First-principles data

single hydrogen atom at an oxygen vacancy site in a-InGaZnO4; HSE06 (relaxed in HSE06) (remark: a learned potential made the glass; not checked against measurements; the RPA puts such levels lower in energy; leaves out sites that trap nothing; some of its traps are shallow in r2SCAN, and may ionise in a larger cell); standard deviation over sites of the transition level (+1/-1): 0.24 eV; standard deviation over sites of the transition level (+1/-1, after any downhill hop at each charge): 0.25 eV
two H sitting in one O vacancy of amorphous In-Ga-Zn oxide having In:Ga:Zn = 1:1:4; HSE06 hybrid DFT (remark: a learned potential made the glass; not checked against measurements; the RPA puts such levels lower in energy); standard deviation over sites of the transition level (+2/0): 0.21 eV; standard deviation over sites of the transition level (+2/0, after any downhill hop at each charge): 0.23 eV
H_i defect in amorphous In-Ga-Zn oxide, cation ratio In:Ga:Zn = 2:3:1; DD-PBE0 (remark: a learned potential made the glass; not checked against measurements; some of its traps are shallow in r2SCAN, and may ionise in a larger cell); standard deviation over sites of the transition level (+1/-1): 0.28 eV; standard deviation over sites of the transition level (+1/-1, after any downhill hop at each charge): 0.27 eV
two H sitting in one O vacancy of amorphous In-Ga-Zn oxide having In:Ga:Zn = 1:3:2; HSE06 (relaxed in HSE06) (remark: a learned potential made the glass; not checked against measurements; the RPA puts such levels lower in energy); standard deviation over sites of the transition level (+2/0): 0.23 eV; standard deviation over sites of the transition level (+2/0, after any downhill hop at each charge): 0.33 eV
interstitial H in amorphous In-Ga-Zn oxide (In:Ga:Zn = 5:1:6); r2SCAN meta-GGA (remark: a learned potential made the glass; not checked against measurements; the RPA puts such levels lower in energy; some of its traps are shallow in r2SCAN, and may ionise in a larger cell); standard deviation over sites of the transition level (+1/-1): 0.21 eV; standard deviation over sites of the transition level (+1/-1, after any downhill hop at each charge): 0.20 eV